{"compound": "cubic Ti3In intermetallic", "space_group": "Pm-3m", "system": "Au dopant on an In site, on 1 of 8 sublattice sites", "method": "TM", "N(E) within ~0.4 eV of EF [states/eV per atom]": 1.298}
{"compound": "monoclinic MoAl4 intermetallic", "space_group": "Cm", "system": "Cu dopant on a Mo site (10-fold site), on 1 of 6 sublattice sites", "method": "MS-B86bl", "N(E) within ~0.4 eV of EF [states/eV per atom]": 0.319}